With rev-vdW-DF2, we obtain for a single Zn adatom on hydroxylated monoclinic HfO2(-111), with 2.3 terminal OH and 2.3 bridging OH per nm² (not reacted with the substrate) (remark: the same calculation in r2SCAN+rVV10 missed its lab check) a binding energy relative to the free atom (positive = bound) of 0.29 eV.

With RPBE, we obtain for a single Re adatom on W(110), with half a layer of O in threefold hollows (2×1) (including any reaction with the surface) (remark: the same calculation in r2SCAN+rVV10 missed its lab check; it reacts with the surface, and a lower structure may well be missing) a binding energy relative to the free atom (positive = bound) of 4.00 eV.

With r2SCAN+rVV10, we obtain for the Re adatom on single-layer 1T-HfS2 (not reacted with the substrate) (remark: this method missed its lab check) a binding energy relative to the free atom (positive = bound) of 3.85 eV.

Calculations on one adsorbed Mn atom on an Rh(111) substrate (not reacted with the substrate) with RPBE (remark: the same calculation in r2SCAN+rVV10 missed its lab check) yield a binding energy relative to the free atom (positive = bound) of 3.06 eV.

Calculations on one adsorbed Mn atom on an Cu(100) substrate (not reacted with the substrate) with RPBE (remark: the same calculation in r2SCAN+rVV10 missed its lab check) yield a binding energy relative to the free atom (positive = bound) of 2.15 eV.

Calculations on a single Fe adatom supported on a MoTe2 monolayer sheet (not reacted with the substrate) with HSE06+D3(BJ)//r2SCAN+rVV10 (remark: the same calculation in r2SCAN+rVV10 missed its lab check; an atom lies within the surface) yield a binding energy relative to the free atom (positive = bound) of 2.64 eV.

With r2SCAN+rVV10, we obtain for Mn adatom on clean wz-ZnO(10-10), single-adatom limit (not reacted with the substrate) (remark: this method missed its lab check; the intact adatom is only metastable) a binding energy relative to the free atom (positive = bound) of 2.39 eV.

Calculations on a single Mn adatom on bare InP(110) (unreacted with the surface) with DFT-PBEsol (remark: the same calculation in r2SCAN+rVV10 missed its lab check; the intact adatom is only metastable) yield a binding energy relative to the free atom (positive = bound) of 2.79 eV.

With DFT-PBEsol, we obtain for a single Re adatom supported on a MoSe2 monolayer sheet (not reacted with the substrate) (remark: the same calculation in r2SCAN+rVV10 missed its lab check; rests on an intact structure that is metastable against reacting with the surface) a binding energy relative to the free atom (positive = bound) of 1.94 eV.

Calculations on an isolated Nb adatom on NH-terminated TiN(111) (1 ML NH on the sites of the next N layer) (not reacted with the substrate) with r2SCAN+rVV10 (remark: this method missed its lab check; rests on an intact structure that is metastable against reacting with the surface; an idealized termination) yield a binding energy relative to the free atom (positive = bound) of 4.40 eV.

Calculations on a single Re adatom on monolayer h-BN (unreacted with the surface) with rev-vdW-DF2 (remark: the same calculation in r2SCAN+rVV10 missed its lab check) yield a binding energy relative to the free atom (positive = bound) of 0.19 eV.

Calculations on one Fe adatom on unpassivated Si(100) with buckled Si–Si dimers in a p(2×2) arrangement (not reacted with the substrate) with DFT-PBEsol (remark: the same calculation in r2SCAN+rVV10 missed its lab check; an atom lies within the surface; the intact adatom is only metastable) yield a binding energy relative to the free atom (positive = bound) of 4.96 eV.

Calculations on Fe/GaAs(110) (single adatom, bare surface) (not reacted with the substrate) with r2SCAN+rVV10 (remark: this method missed its lab check) yield a binding energy relative to the free atom (positive = bound) of 2.80 eV.

Calculations on a single W adatom on bare C54-TiSi2(001) (not reacted with the substrate) with r2SCAN+rVV10 (remark: this method missed its lab check; rests on an intact structure that is metastable against reacting with the surface; the thin slab distorts; the surface is metastable, as it has a lower form) yield a binding energy relative to the free atom (positive = bound) of 5.09 eV.

With DFT-PBEsol, we obtain for a single Sb adatom on β-Si3N4(10-10) with 4.5 NH2 and 4.5 NH per nm² (unreacted with the surface) (remark: the same calculation in r2SCAN+rVV10 missed its lab check) a binding energy relative to the free atom (positive = bound) of 0.56 eV.

Calculations on Mo/IrO2(110) (single adatom, bare surface) (not reacted with the substrate) with DFT-PBEsol (remark: the same calculation in r2SCAN+rVV10 missed its lab check; may include a change of the surface itself; rests on an intact structure that is metastable against reacting with the surface; the thin slab distorts) yield a binding energy relative to the free atom (positive = bound) of 5.65 eV.

With HSE06+D3(BJ)//r2SCAN+rVV10, we obtain for a single Co adatom on α-cristobalite SiO2(101) with 4.9 single silanols per nm² (not reacted with the substrate) (remark: the same calculation in r2SCAN+rVV10 missed its lab check) a binding energy relative to the free atom (positive = bound) of 0.59 eV.

With DFT-PBEsol, we obtain for one adsorbed Pd atom on an Al(111) substrate (not reacted with the substrate) (remark: the same calculation in r2SCAN+rVV10 missed its lab check) a binding energy relative to the free atom (positive = bound) of 4.67 eV.